Computed values

## LaCu4P3 [P4/mmm]
DFT (r2SCAN) results
La 5d projected DOS at the Fermi level (states/eV per La atom): 0.34
La 4f projected DOS at the Fermi level (states/eV per La atom): 0.10
Cu 3d projected DOS at the Fermi level (states/eV per Cu atom): 0.18
P 3p projected DOS at the Fermi level (states/eV per P atom): 0.48